DFT results

Task: estimate the rev-vdW-DF2//r2SCAN+rVV10 result for the reaction TiCl4 → TiCl3* + Cl* at a full inhibitor layer of acetic acid (bound by AcOH → C2H3O2* + ½ H2; 5.6 per nm²), less one molecule per cell, on bare TiN(100) (1.78 nm² cell) (remark: not checked against measurements).
Answer: reaction energy to the adsorbed products, relative to the separated reactants -0.95 eV

Task: estimate the r2SCAN+rVV10//rev-vdW-DF2 result for the H-transfer step from adsorbed Mo(C2H5)Cl3 to the Mo(110) surface, Mo(C2H5)Cl3* → Mo(C2H4)Cl3* + H* (remark: this method puts whole depositions too far uphill; a bond is so stretched that an adsorbate may be little more than its pieces).
Answer: energy change of the surface reaction, each species adsorbed on its own -0.95 eV

Q: What does RPBE//r2SCAN+rVV10 give for the reaction Ti(NMe2)4 → Ti(NMe2)3* + NMe2* (Ti(NMe2)4 = tetrakis(dimethylamido)titanium) on clean Cu(111) surface (0.88 nm² supercell) (remark: not checked against measurements)?
A: The adsorbed-product state energy with respect to the isolated reactants (with annealing of the surface) is 1.81 eV.

Q: What does optB88-vdW//rev-vdW-DF2 give for the reaction WCl4* → WCl3* + Cl* on W(110) (remark: this method puts whole depositions too far uphill)?
A: The energy change of the surface reaction, each species adsorbed on its own is -0.53 eV.

Q: What does r2SCAN+rVV10//rev-vdW-DF2 give for the decomposition of adsorbed cyclo[C(CH3)(SiH3)CHCHCHCH] into the adsorbates cyclo[C(CH3)(SiH2)CHCHCHCH] and H on ScSi(010) terminated by Sc and Si (unit cell with c < a < b) (remark: not checked against measurements; the program warned about an electronic state)?
A: The energy change of the surface reaction, each species adsorbed on its own is -0.11 eV.

Task: estimate the HSE06-D3(BJ)//r2SCAN+rVV10 result for the reaction F* + H* → HF(g) (recombinative desorption) at the two atoms of one dimer (Si-F and Si-H) on otherwise hydrogen-terminated Si(001)-2×1 surface (2.36 nm² supercell) (remark: not checked against measurements).
Answer: energy of the separated products relative to the initial state 3.06 eV, reaction energy (to the adsorbed products, before desorption) 2.77 eV and energy of desorption of the volatile reaction product 0.29 eV

Q: What does rev-vdW-DF2//r2SCAN+rVV10 give for the reaction MoCl5 → MoCl4* + Cl* at a full inhibitor layer of butylphosphonic acid (bound by BuPO3H2 → PC4H10O3* + ½ H2; 5.7 per nm²), less one molecule per cell, on clean Ru(0001) surface (1.57 nm² supercell) (remark: not checked against measurements; includes a rearrangement of the surface; its electronic state is in doubt; other bonds change too; the inhibitors move aside, over an unknown barrier; the reference layer relaxed to a lower form)?
A: The reaction energy to the adsorbed products, relative to the separated reactants is -2.82 eV.

Task: estimate the r2SCAN+rVV10 result for the reaction Si-O + H2O → Si-OH + H-O of one molecule with one Si-O bond in glassy ZrSiO4 (attack at Si 4-fold coordinated by O, leaving O linked to 1 Si and 2 Zr at 90° and 171° to the reacting bond, one 1.62 Å bond chosen for low product energy) (remark: this method missed its lab check on reaction energies; a learned potential made the glass; other bonds change too; the search is unsure in glasses with a metal; the attacked bond doesn't fully break).
Answer: energy of the product minus that of the free molecule plus the empty glass -0.95 eV